Computed values

Q: What does r2SCAN-D4//ωB97X-D3(BJ) give for the gas-phase dissociative ionization e⁻ + Mn(MeCp)(CO)3 → Mn(CO)3⁺ + MeCp + 2 e⁻ (remark: the double hybrid and the other functionals disagree)?
A: The thermochemical threshold at 0 K is 12.10 eV.

Q: What does vdW-DF2 give for MoF6 adsorbed on TiN(111) terminated by a complete O layer on the sites of the next N layer (undissociated, 1.08 molecules/nm²) (remark: not checked against measurements; an idealized termination; a bond of the surface opens)?
A: The energy of adsorption, negative when adsorption is favorable is -2.12 eV.